Computed values

| formula | symmetry | case | theory | remark | result |
|---|---|---|---|---|---|
| Cu2ZnSiS2Se2 | C2 | - | PET-OMat-S (machine-learned potential) | - | bulk modulus B 72 GPa |
| Fe3Ni4Ga | Fmmm | - | DFT-r2SCAN | - | near-Fermi-level density of states (DOS, window half-width ≈ 0.4 eV) 0.599 states/eV per atom; spin polarization near the Fermi level -48.06 %; highest spin magnetic moment among all atomic sites 3.043 Bohr magnetons |
| (010) Cd2P3I surface | C2/c | 9.3-Å-thick slab | DFT-HSE06 | - | average nearest-neighbour interatomic distance 2.428 Å; separation of the film's two opposite outermost atomic planes 8.704 Å; separation of the closest pair of atoms 2.163 Å |
| Y2TiPd9 | P4/mmm | - | DFT-PBEsol | - | near-Fermi-level density of states (DOS, window half-width ≈ 0.4 eV) 0.526 states/eV per atom |
| Si4CGe3 | Pmm2 | neutral missing germanium atom (V(Ge)) (site 1 of 2), pure-element reservoirs, 32-atom supercell | DFT-PBEsol | doubtful: it includes the strain energy of another functional's geometry | formation enthalpy 1.6 eV |
| PtPd14Bi | Amm2 | neutral platinum antisite on the palladium site (Pt(Pd)) (site 2 of 7), 32 atoms/cell | MS0 | - | near-Fermi-level density of states (DOS, window half-width ≈ 0.4 eV) 1.413 states/eV per atom |
| In3GaAl2As6 | Cm | neutral Ga-on-Al antisite (site 1 of 2), 36-atom cell | HISS | - | calculated widest DOS gap near the Fermi level EF 1.392 eV; calculated occupied-unoccupied gap 1.392 eV |
| Ta5Sb4 | I4/m | neutral tantalum antisite on the antimony site (Ta(Sb)), 27 atoms/cell | DFT-r2SCAN | - | average outward relaxation of the first-neighbor shell around the defect -0.053 Å; greatest distance moved by any host atom 0.130 Å |
| Zn4SSe3 | Cm | neutral S-on-Se antisite (site 2 of 3), 32-atom cell | DFT-HSE06 | - | average outward relaxation of the first-neighbor shell around the defect -0.087 Å; greatest distance moved by any host atom 0.090 Å |
| (100) CrFeCo2 surface | I-4m2 | 3.5-Å-thick slab | HSEsol | - | calculated electronic band gap 0.0 eV |
| CsRbAg2Br6 | I-4m2 | - | DFT (LDA) | - | calculated electronic band gap 0.0 eV |
| In3Al4P6As | Cm | substitutional germanium on the aluminum site (Ge(Al)) (site 3 of 4), 1-in-12 replacement | DFT (LDA) | doubtful: it includes the strain energy of another functional's geometry | energy of substitution 1.8 eV |